With HSE06, we obtain for double perovskite TaHoEu₂O₆ (remark: 4f levels left out) a calculated E_gap of 2.09 eV.

With HSE06, we obtain for Cs₂GeOSeS [No. 12] a calculated E_gap of 3.62 eV.

Calculations on C5H18N2O21Se6V3 [P1] with HSE06 yield a calculated E_gap of 3.88 eV.

Calculations on AlZn₂La [No. 38] with r2SCAN yield a calculated E_gap of 0.00 eV.

Calculations on Mn₂PbBr₆ [No. 12] with HSE06 yield a calculated E_gap of 3.72 eV.

Calculations on MgSrSi [No. 194] with HSE06 yield a calculated E_gap of 0.27 eV.

Calculations on C18H18BNO [P-1] with HSE06 yield a calculated E_gap of 3.58 eV.

Calculations on Na3Tl2US6 [C2/m] with HSE06 yield a calculated E_gap of 0.00 eV.

With r²SCAN+U, we obtain for NiLiRb₂F₆ [No. 139] a calculated E_gap of 1.20 eV.

Calculations on CaHF [No. 216] with HSE06 yield a calculated E_gap of 6.18 eV.

Calculations on ZnAgPd₁₄ [No. 38] with r2SCAN yield a calculated E_gap of 0.00 eV.

With HSE06, we obtain for AcYO₂Se [No. 99] a calculated E_gap of 4.03 eV.

Calculations on B2 InRh with HSE06 yield a calculated E_gap of 0.00 eV.

Calculations on Cu₃Pt₉B₅ [No. 189] with r2SCAN yield a calculated E_gap of 0.00 eV.

Calculations on Ca₅Si₂N₆ [No. 12] with HSE06 yield a calculated E_gap of 3.72 eV.

With r2SCAN, we obtain for Ga₂NiY₆ [No. 189] a calculated E_gap of 0.00 eV.

With HSE06, we obtain for AgNH₃Br [No. 11] a calculated E_gap of 3.57 eV.

With HSE06, we obtain for Cs₂NaCmBr₆ [No. 225] a calculated E_gap of 5.42 eV.

Calculations on Pb₂LiNaBr₆ [No. 146] with HSE06 yield a calculated E_gap of 4.05 eV.

Calculations on NdK₃Si₂O₇ [No. 193] with HSE06 (remark: 4f levels left out) yield a calculated E_gap of 5.12 eV.

Calculations on PuSr₂RbO₅ [No. 71] with r2SCAN yield a calculated E_gap of 1.09 eV.

Calculations on CoPO₄ [No. 29] with HSE06 yield a calculated E_gap of 3.00 eV.

With HSE06, we obtain for Pb2NiPaS5 [Cmc21] a calculated E_gap of 1.66 eV.

Calculations on SrRuZn2Ga [P4/mmm] with r2SCAN yield a calculated E_gap of 0.00 eV.

Calculations on Mo₅O₁₄ [No. 2] with HSE06 yield a calculated E_gap of 0.49 eV.

Calculations on Au₂PtIrLa₄ [No. 10] with r2SCAN yield a calculated E_gap of 0.00 eV.

Calculations on Zn₂CaSr [No. 38] with r2SCAN yield a calculated E_gap of 0.00 eV.

Calculations on TmYO2(OH)2 [Pm] with HSE06 (remark: 4f levels left out) yield a calculated E_gap of 5.76 eV.

With HSE06, we obtain for Sm₃CeK₃S₈ [No. 166] (remark: 4f levels left out) a calculated E_gap of 2.57 eV.

Calculations on K₅HF₄ [No. 166] with r2SCAN yield a calculated E_gap of 3.89 eV.

Calculations on ThTe₂O₆ [No. 14] with HSE06 yield a calculated E_gap of 5.03 eV.

With HSE06, we obtain for NaAl(AsO4)F [C2/c] a calculated E_gap of 6.01 eV.